We ran r²SCAN+rVV10//rev-vdW-DF2 on the reaction Al(C2H5)(Cp)* → Al(C2H5)* + (Cp)* on Al/Ir-terminated IrAl(110) (remark: this method puts whole depositions too far uphill) and found that its reaction energy with each species adsorbed separately is 0.32 eV.
When the reaction Si-OH + H2O → Si-OH + H2O of one molecule with one Si-OH bond in amorphous SiO2 with one OH group per six Si atoms (Si36O75H6 model) (minimum over the sampled bonds of this type) is calculated with r²SCAN on r²SCAN+rVV10 geometries (remark: the same calculation in r2SCAN+rVV10 missed its lab check on reaction energies; the glass is a bond-switching model; an exchange, so it measures only a rearrangement of the glass), the E(reacted glass) + E(gas-phase by-product) − E(pristine glass) − E(gas-phase reactant) is -0.06 eV.
We ran optB88-vdW//rev-vdW-DF2 on Al(CH3)3(ads) + TiF4(ads) → Al(CH3)3F(ads) + TiF3(ads) on Al-terminated γ-TiAl(110) (remark: this method puts whole depositions too far uphill) and found that its reaction energy with each species adsorbed separately is 0.61 eV.
We ran RPBE//rev-vdW-DF2 on CH2CN(ads) → CHCN(ads) + H(ads) on the Ni(111) surface (remark: not checked against measurements) and found that its reaction energy with each species adsorbed separately is 0.24 eV.
We ran r²SCAN+rVV10//rev-vdW-DF2 on the reaction WO2Cl2* → WOCl2* + O* on Si-terminated tetragonal WSi2(112) (remark: this method puts whole depositions too far uphill; the surface itself rearranges) and found that its reaction energy with each species adsorbed separately is -0.05 eV.
When the reaction phenol → OPh* + H* (by O-H scission) on amorphous Al2O3 with 7.2 OH per 100 Å² of surface (1.11 nm² supercell) is calculated with r²SCAN+rVV10 (remark: not checked against measurements; one patch of a glass that a learned potential made; the slab has a lower form), the final-state energy with products adsorbed, relative to reactants at infinite separation is -1.19 eV.
We ran rev-vdW-DF2 on the CHCHCHCHC(C)O + O → CCHCHCHC(C)O + OH reaction with all species adsorbed on Ir(211) (remark: not checked against measurements) and found that its reaction energy with each species adsorbed separately is 0.13 eV.
We ran rev-vdW-DF2 on r²SCAN+rVV10 geometries on the reaction Si-N + NH3 → Si-NH2 + H-N of one molecule with one Si-N bond in hydrogenated amorphous silicon carbonitride (SiCN:H) with 21% H (modelled as Si46N32C26H28) (at one 1.79 Å bond picked for a low transition state and for a low product, with the attacked Si bonded to 1 H and 3 N, and the leaving N to 3 Si at angles of 89° and 120° to the bond) (remark: the same calculation in r2SCAN+rVV10 missed its lab check on reaction energies; the glass is a bond-switching model; this glass's gap and easiest reactions may be those of defects; the molecule falls apart with next to no barrier) and found that its reaction energy relative to the gas-phase molecule and the pristine glass (negative = exothermic) is -1.02 eV.
We ran rev-vdW-DF2 on r²SCAN+rVV10 geometries on the reaction Si-N + H2S → Si-SH + H-N of one molecule with one Si-N bond in hydrogenated amorphous silicon carbonitride (SiCN:H) with 39% H (modelled as Si36N22C28H54) (mean over 3 typical bonds) (remark: the same calculation in r2SCAN+rVV10 missed its lab check on reaction energies; the glass is a bond-switching model; many such bonds gave no path; at some sites the attacked bond doesn't fully break; at some sites it includes a lasting rearrangement of the glass) and found that its reaction energy relative to the gas-phase molecule and the pristine glass (negative = exothermic) is 0.51 eV.
When the decomposition of chemisorbed or physisorbed CH3NCCH to surface-bound CH2NCCH and H on Al/Co-terminated CoAl(110) is calculated with RPBE//rev-vdW-DF2 (remark: not checked against measurements), the reaction energy with each species adsorbed separately is -0.06 eV.
We ran ωB97M-V//r²SCAN+rVV10 on the ligand transfer F* + SiCl4 → Cl* + SiFCl3, which hands Cl to a top Hf atom (originally bonded to 5 F and 3 O) on surface-fluorinated monoclinic HfO2(-111) (F coverage: 18.3 atoms/nm²) (1.31 nm² surface cell) (remark: not checked against measurements; other bonds change too; the product has a lower form; the starting site has a lower form; the surface is metastable, as it has a lower form) and found that its energy change of reaction, separated reactants to products after desorption is 0.70 eV and its product desorption energy is 0.96 eV.
When the reaction CH3C(CH2)NCCH3* → CH3C(CH)NCCH3* + H* on Si-terminated CoSi2(111) is calculated with optB88-vdW//rev-vdW-DF2 (remark: not checked against measurements), the reaction energy with each species adsorbed separately is -0.10 eV.
We ran RPBE//rev-vdW-DF2 on the elementary step AlHF* + * → AlF* + H* on Al3Ti(110) with Al termination (remark: this method puts whole depositions too far uphill) and found that its reaction energy with each species adsorbed separately is 0.13 eV.
When the reaction O-H* + RuO4 → O-RuO3(OH)* on model native oxide of W: a-WO3, 4.1 OH nm⁻² (1.46 nm² supercell) is calculated with r²SCAN+rVV10 (remark: not checked against measurements; one patch of a glass that a learned potential made; the product isn't quite the equation's), the final-state energy with products adsorbed, relative to reactants at infinite separation is 0.26 eV.
We ran RPBE//rev-vdW-DF2 on the N2H4 + O → NH2NH + OH reaction with all species adsorbed on Mo(321) (remark: not checked against measurements) and found that its reaction energy with each species adsorbed separately is -0.37 eV.
When the reaction Si-Si + NH3 → Si-NH2 + H-Si of one molecule with one Si-Si bond in amorphous SiOₓ with x = 1.5 (modelled as Si44O66) (mean over 3 typical bonds) is calculated with r²SCAN+rVV10 (remark: this method missed its lab check on reaction energies; the glass is a bond-switching model; many such bonds gave no path), the reaction energy relative to the gas-phase molecule and the pristine glass (negative = exothermic) is 0.42 eV.
We ran rev-vdW-DF2 on the reaction CHOH* → HCO* + H* on Mo/N-terminated β-Mo2N(001) (remark: not checked against measurements; the program warned about an electronic state) and found that its reaction energy with each species adsorbed separately is -1.11 eV.
We ran rev-vdW-DF2//r²SCAN+rVV10 on the reaction O-H* + MoOCl4 → O-MoOCl3* + HCl at a full inhibitor layer of ethanol (bound by EtOH + OH* → C2H5O* + H2O; 3.4 per nm²), less one molecule per cell, on amorphous SiO2 with 4.1 OH per nm² (1.45 nm² cell) (remark: not checked against measurements; one patch of a glass that a learned potential made; the slab has a lower form) and found that its final-state energy with products adsorbed, relative to reactants at infinite separation is -0.25 eV.
When CH3CHNHCH3* dissociation to CH3CNHCH3* + H* on Ni-terminated δ-Ni2Si(100) (cell axes ordered b < a < c) is calculated with optB88-vdW//rev-vdW-DF2 (remark: not checked against measurements), the reaction energy with each species adsorbed separately is 0.37 eV.
We ran RPBE//rev-vdW-DF2 on the reaction AlH(Cp)* → Al(Cp)* + H* on Al-terminated RuAl(100) (remark: this method puts whole depositions too far uphill) and found that its reaction energy with each species adsorbed separately is 0.25 eV.
We ran r²SCAN+rVV10//rev-vdW-DF2 on CH3C(CH3)OH(ads) → CH3C(CH2)OH(ads) + H(ads) on the Rh(111) surface (remark: not checked against measurements; the slab's lower magnetic state isn't used) and found that its reaction energy with each species adsorbed separately is -0.30 eV.
We ran rev-vdW-DF2 on H transfer from adsorbed Si3H8 to the Mo/Si-terminated tetragonal MoSi2(110) surface to give SiH3SiH2SiH2* and H* (remark: not checked against measurements; an adsorbate has partly split; a bond is so stretched that an adsorbate may be little more than its pieces) and found that its reaction energy with each species adsorbed separately is -0.15 eV.
When the reaction Si-O + NH3 → Si-NH2 + H-O of one molecule with one Si-O bond in OSG (SiCOH) with two methyl groups per three Si atoms (modeled as Si27C18O45H54) (on average for 3 bonds taken as representative) is calculated with PBE0-D3(BJ) on r²SCAN+rVV10 geometries (remark: the same calculation in r2SCAN+rVV10 missed its lab check on reaction energies; the glass is a bond-switching model), the reaction energy relative to the gas-phase molecule and the pristine glass (negative = exothermic) is 0.66 eV.
When the reaction Hf(NMe2)4 → C8H23HfN4* + H* (by C-H scission; Hf(NMe2)4 = tetrakis(dimethylamido)hafnium) at a full inhibitor layer of (dimethylamino)trimethylsilane (bound by SiMe3(NMe2) → SiC5H14N* + ½ H2; 1.8 per nm²) on clean (111) facet of Pt (1.67 nm² supercell) is calculated with optB88-vdW//r²SCAN+rVV10 (remark: not checked against measurements), the final-state energy with products adsorbed, relative to reactants at infinite separation is -0.20 eV.
When the reaction Ru(tmm)* + O* → Ru(CH2C(CH)CH2)* + OH* on Ru(10-15) (tmm: trimethylenemethane) is calculated with optB88-vdW//rev-vdW-DF2 (remark: this method puts whole depositions too far uphill), the reaction energy with each species adsorbed separately is 0.25 eV.
We ran optB88-vdW//rev-vdW-DF2 on the reaction SiBr2I* → SiBrI* + Br* on Si-terminated C54-TiSi2(111) (remark: not checked against measurements) and found that its reaction energy with each species adsorbed separately is -0.01 eV.
We ran RPBE//r²SCAN+rVV10 on the etch step CH3Cl(g) → CH3 (on 1 Si) + Cl (on 1 Si) (CH3Cl breaking its C-Cl bond) on bare Si(100) with tilted surface dimers in a p(2×2) arrangement (1.18 nm² surface cell) (remark: not checked against measurements; its electronic state is in doubt) and found that its reaction energy from the separated reactants to the product, at the best site found is -2.51 eV.
When the reaction (Cp)* → cyclo[CCHCHCHCH]* + H* on Si-terminated MnP-type RhSi(011) (axes b < a < c) is calculated with r²SCAN+rVV10//rev-vdW-DF2 (remark: not checked against measurements), the reaction energy with each species adsorbed separately is 0.20 eV.
We ran optB88-vdW//r²SCAN+rVV10 on the reaction MoCl5 → MoCl4* + Cl* at a full inhibitor layer of tris(dimethylamino)(methyl)silane (bound by SiMe(NMe2)3 → SiC5H15N2* + C2H6N*; 1.3 per nm²), less one molecule per cell, on bare W(110) (1.48 nm² cell) (remark: not checked against measurements; other bonds change too) and found that its final-state energy with products adsorbed, relative to reactants at infinite separation is -6.42 eV.
When the etch step *Si + *NH2 + HF(g) → *Si-F + NH3(g) (HF turning NH2 into NH3; once the site has reacted with 2 HF) on β-Si3N4(0001) (clean surface) (1.50 nm² surface cell) is calculated with RPBE//r²SCAN+rVV10 (remark: not checked against measurements; other bonds change too; the surface is metastable, as it has a lower form), the ΣE(isolated products) − ΣE(isolated reactants) is -0.61 eV.
When the reaction Si-O + H2 → Si-H + H-O of one molecule with one Si-O bond in B/P co-doped amorphous silica (3 B and 2 P per 14 Si, Si28B6P4O75 supercell) (one representative site, d(Si–O) = 1.62 Å, ∠Si–O–Si = 136°, attacked Si bound to 4 O, leaving O to 2 Si) is calculated with rev-vdW-DF2 on r²SCAN+rVV10 geometries (remark: the same calculation in r2SCAN+rVV10 missed its lab check on reaction energies; the glass is a bond-switching model), the reaction energy relative to the gas-phase molecule and the pristine glass (negative = exothermic) is 1.17 eV.
When the reaction Si-H* + RuCp2 → Si-Ru(C5H5)* + CpH (RuCp2 = bis(cyclopentadienyl)ruthenium) on H-passivated 4H-SiC(0001) with one H atom per top-layer Si (0.98 nm² supercell) is calculated with ωB97M-V//r²SCAN+rVV10 (remark: not checked against measurements; on the hexagonally stacked one of this polytype's two terraces; the gaseous product is hardly bound there), the final-state energy with products adsorbed, relative to reactants at infinite separation is 2.33 eV.